First-principles data

Within r²SCAN, BiIrTe6 (R-3) is found to have a K_0 of 31 GPa.
Within r2SCAN+U, Ni11O18 (C2/m) is found to have a K_0 of 76 GPa.
Ca4Ta2O9 (P-3c1) was studied in r²SCAN, where its K_0 equals 128 GPa.
Within r²SCAN, SrRhGa4Si2 (P4/mmm) is found to have a K_0 of 86 GPa.